Compound	Space group	Functional	Result
CdZn3S4	P-43m	r2SCAN	electrons per atom (filled shells, Cd 4d) 10; band centre from the valence band top (filled shells, Cd 4d) -7.67 eV; electrons per atom (filled shells, Zn 3d) 10; band centre from the valence band top (filled shells, Zn 3d) -6.08 eV; electrons per atom (filled shells, S 3p) 5.2; band centre from the valence band top (filled shells, S 3p) -2.41 eV
Cs₂PuI₆	Fm-3m	r2SCAN+U	electrons per atom (filled shells, Cs 5p) 6.0; band centre from the valence band top (filled shells, Cs 5p) -7.53 eV; electrons per atom (filled shells, Pu 6d) 2.5; electrons per atom (filled shells, Pu 5f) 5.0; band centre from the valence band top (filled shells, Pu 5f) -1.91 eV; electrons per atom (filled shells, I 5p) 5.3
Sr₂Zn₄In₃Sn	P-4m2	r2SCAN	electrons per atom (filled shells, Zn 3d) 10; band centre from the Fermi level (filled shells, Zn 3d) -7.53 eV; electrons per atom (filled shells, In 5s) 1.6; band centre from the Fermi level (filled shells, In 5s) -5.63 eV; electrons per atom (filled shells, In 5p) 3.1; band centre from the Fermi level (filled shells, In 5p) -2.31 eV
V₁₂RuGa₃	Pmmm	r2SCAN	electrons per atom (filled shells, Ga 4p) 2.7; band centre from the Fermi level (filled shells, Ga 4p) -2.92 eV
Ba₃Ag₄Zn₄	Immm	r2SCAN	electrons per atom (filled shells, Ba 5p) 6.0; band centre from the Fermi level (filled shells, Ba 5p) -14.10 eV; electrons per atom (filled shells, Ag 4d) 9.9; band centre from the Fermi level (filled shells, Ag 4d) -5.06 eV; electrons per atom (filled shells, Zn 3d) 10; band centre from the Fermi level (filled shells, Zn 3d) -7.51 eV
Mn₂NbV₃(PO₄)₆	P1	r2SCAN+U	electrons per atom (filled shells, Mn 3d) 5.1; band centre from the valence band top (filled shells, Mn 3d) -3.38 eV; electrons per atom (filled shells, Nb 4d) 2.5; band centre from the valence band top (filled shells, Nb 4d) -6.68 eV; electrons per atom (filled shells, V 3d) 3.0; band centre from the valence band top (filled shells, V 3d) -2.38 eV
Pb₄SeS₃	Cmmm	r2SCAN+rVV10	electrons per atom (filled shells, Pb 6s) 1.9; band centre from the valence band top (filled shells, Pb 6s) -7.52 eV; electrons per atom (filled shells, Pb 6p) 1.5; electrons per atom (filled shells, Se 4p) 4.6; band centre from the valence band top (filled shells, Se 4p) -2.64 eV; electrons per atom (filled shells, S 3p) 4.7
Zn3NF3	Pm-3m	r2SCAN	electrons per atom (filled shells, Zn 3d) 10; band centre from the valence band top (filled shells, Zn 3d) -5.37 eV; electrons per atom (filled shells, N 2p) 4.9; band centre from the valence band top (filled shells, N 2p) -2.24 eV; electrons per atom (filled shells, F 2p) 5.8; band centre from the valence band top (filled shells, F 2p) -5.40 eV
PbHfBr6	C2/m	r2SCAN+rVV10	electrons per atom (filled shells, Pb 6s) 2.0; band centre from the valence band top (filled shells, Pb 6s) -6.51 eV; electrons per atom (filled shells, Pb 6p) 1.3; electrons per atom (filled shells, Hf 5d) 2.5; electrons per atom (filled shells, Br 4p) 5.3; band centre from the valence band top (filled shells, Br 4p) -1.72 eV
Ba₂TaMoO₆	Fm-3m	r2SCAN+U	electrons per atom (filled shells, Ba 5p) 5.9; band centre from the valence band top (filled shells, Ba 5p) -12.20 eV; electrons per atom (filled shells, Ta 5d) 2.4; band centre from the valence band top (filled shells, Ta 5d) -5.13 eV; electrons per atom (filled shells, Mo 4d) 4.0; band centre from the valence band top (filled shells, Mo 4d) -3.20 eV
GaAl₇	Fm-3m	r2SCAN	electrons per atom (filled shells, Ga 4s) 1.1; band centre from the Fermi level (filled shells, Ga 4s) -6.05 eV; electrons per atom (filled shells, Ga 4p) 2.2; band centre from the Fermi level (filled shells, Ga 4p) -4.43 eV; electrons per atom (filled shells, Al 3p) 2.0; band centre from the Fermi level (filled shells, Al 3p) -4.65 eV
InGa₃Sn₂	Cmmm	r2SCAN	electrons per atom (filled shells, In 5s) 1.2; band centre from the Fermi level (filled shells, In 5s) -4.56 eV; electrons per atom (filled shells, In 5p) 1.7; band centre from the Fermi level (filled shells, In 5p) -4.32 eV; electrons per atom (filled shells, Ga 4s) 1.4; band centre from the Fermi level (filled shells, Ga 4s) -5.00 eV
ScHf2AuN	P4/mmm	r2SCAN	electrons per atom (filled shells, N 2p) 4.1; band centre from the Fermi level (filled shells, N 2p) -5.40 eV
Mg₆Cu₂Ag	Immm	r2SCAN	electrons per atom (filled shells, Cu 3d) 9.9; band centre from the Fermi level (filled shells, Cu 3d) -3.35 eV; electrons per atom (filled shells, Ag 4d) 9.9; band centre from the Fermi level (filled shells, Ag 4d) -5.41 eV
CeYCu2O2Te2	P4mm	r2SCAN	electrons per atom (filled shells, Te 5p) 4.8; band centre from the valence band top (filled shells, Te 5p) -3.91 eV
TlRuF5	C2/c	r2SCAN	electrons per atom (filled shells, Tl 6s) 1.9; band centre from the valence band top (filled shells, Tl 6s) -2.76 eV; electrons per atom (filled shells, Tl 6p) 0.4; band centre from the valence band top (filled shells, Tl 6p) -4.56 eV; electrons per atom (filled shells, Ru 4d) 5.6; band centre from the valence band top (filled shells, Ru 4d) -3.85 eV